Compound; Space group; Theory; Result
CuRaS3; #4; r2SCAN+rVV10; "mean Bader basin volume (Ra) 30.3 Å³; mean Bader basin volume (Cu) 13.9 Å³; mean Bader basin volume (S) 27.5 Å³"
K2Np2O7Sr; #139; r2SCAN+U; "mean Bader basin volume (K) 20.9 Å³; mean Bader basin volume (Sr) 17.6 Å³; mean Bader basin volume (Np) 15.0 Å³; mean Bader basin volume (O) 16.3 Å³"
Rh2RuSc4Sn; #166; r2SCAN; "mean Bader basin volume (Sc) 10.6 Å³; mean Bader basin volume (Ru) 23.8 Å³; mean Bader basin volume (Rh) 24.8 Å³; mean Bader basin volume (Sn) 27.5 Å³"
RhSi2SrZn; #119; r2SCAN; "mean Bader basin volume (Sr) 17.1 Å³; mean Bader basin volume (Rh) 21.2 Å³; mean Bader basin volume (Zn) 14.5 Å³; mean Bader basin volume (Si) 18.7 Å³"
NiTi2Zn2; #129; r2SCAN; "mean Bader basin volume (Ti) 11.9 Å³; mean Bader basin volume (Ni) 14.9 Å³; mean Bader basin volume (Zn) 15.9 Å³"
ScInAl2; P4/mmm; r2SCAN; "mean Bader basin volume (Sc) 12.0 Å³; mean Bader basin volume (In) 25.2 Å³; mean Bader basin volume (Al) 19.0 Å³"
Al11CoY; #12; r2SCAN; "mean Bader basin volume (Y) 16.4 Å³; mean Bader basin volume (Co) 24.1 Å³; mean Bader basin volume (Al) 15.6 Å³"
LuZn3; Pnma; r2SCAN; "mean Bader basin volume (Lu) 15.6 Å³; mean Bader basin volume (Zn) 17.7 Å³"
In3Sc5Zn; #193; r2SCAN; "mean Bader basin volume (Sc) 13.3 Å³; mean Bader basin volume (Zn) 23.5 Å³; mean Bader basin volume (In) 36.8 Å³"
FeMo5; #65; r2SCAN; "mean Bader basin volume (Mo) 15.6 Å³; mean Bader basin volume (Fe) 12.6 Å³"
As3Mn5Sr; #63; r2SCAN; "mean Bader basin volume (Sr) 19.5 Å³; mean Bader basin volume (Mn) 13.8 Å³; mean Bader basin volume (As) 25.0 Å³"
Ag4La3Si4; #71; r2SCAN; "mean Bader basin volume (La) 22.0 Å³; mean Bader basin volume (Ag) 20.3 Å³; mean Bader basin volume (Si) 22.3 Å³"
Br6CuMn; #12; r2SCAN+U+rVV10; "mean Bader basin volume (Cu) 11.6 Å³; mean Bader basin volume (Mn) 9.7 Å³; mean Bader basin volume (Br) 32.8 Å³"
ORb2S2Si; #12; r2SCAN+rVV10; "mean Bader basin volume (Rb) 28.9 Å³; mean Bader basin volume (Si) 4.5 Å³; mean Bader basin volume (O) 20.0 Å³; mean Bader basin volume (S) 38.2 Å³"
GaGe2Ta5; #140; r2SCAN; "mean Bader basin volume (Ta) 16.3 Å³; mean Bader basin volume (Ga) 17.2 Å³; mean Bader basin volume (Ge) 17.1 Å³"
S6Sr3U; #167; r2SCAN+rVV10; "mean Bader basin volume (Sr) 19.0 Å³; mean Bader basin volume (U) 16.8 Å³; mean Bader basin volume (S) 32.4 Å³"